Ni6O7 (nickel oxide) (space group R-3) was studied in r²SCAN, where its bulk elastic modulus equals 176 GPa.

Within r²SCAN, ScTa3N4 (scandium tantalum nitride) (space group Pm-3m) is found to have a bulk elastic modulus of 322 GPa.

AgFeV2O7 (silver iron vanadium oxide) (space group P-1) was studied in r²SCAN+U, where its bulk elastic modulus equals 90 GPa.

Within r²SCAN, Ca3MgTe4 (calcium magnesium telluride) (space group R-3m) is found to have a bulk elastic modulus of 42 GPa.

Pa3Ru7P4 (protactinium ruthenium phosphide) (space group C2/m) was studied in r²SCAN, where its bulk elastic modulus equals 226 GPa.

Within r²SCAN+rVV10, dimorphite (tetraarsenic trisulfide) (space group Pnma) is found to have a bulk elastic modulus of 12 GPa. In the lab, As4S3 (Pnma) shows a bulk modulus of 17 GPa (β, 298 K, isothermal).

Within GGA-PBEsol, Y2CH (space group R-3m) is found to have a bulk elastic modulus of 84 GPa.

Within r²SCAN, CuNiF6 (copper nickel fluoride) (space group R-3) is found to have a bulk elastic modulus of 52 GPa.

Within r²SCAN, TiWTc2 (space group Fm-3m) is found to have a bulk elastic modulus of 276 GPa.

In2(CN2)3 (space group R-3c) was studied in r²SCAN, where its bulk elastic modulus equals 82 GPa.

VS3 (vanadium sulfide) (space group P2_1/m) was studied in r²SCAN+rVV10, where its bulk elastic modulus equals 43 GPa.

Na3Cu2FeO6 (sodium copper iron oxide) (space group C2/m) was studied in r²SCAN+U, where its bulk elastic modulus equals 93 GPa.